Simulation summary

(-111)-oriented monoclinic ZrO2 after surface hydroxylation (4.5 × 10¹⁴ OH/cm² in bridging sites), surface Zr atom (bonded to 6 O, and to S of the adsorbate; 1.6 Å below the adsorbate-free surface's top heavy atom) beside intact adsorbed EtSH, adsorbed at a surface density of 0.75 × 10¹⁴ per cm² by r2SCAN on r2SCAN+rVV10 geometries (remark: at best metastable, as a reacted form is lower) => Bader charge of Zr (ground state) 2.62 e, Bader charge of Zr (with the core hole, counting its charge) 2.66 e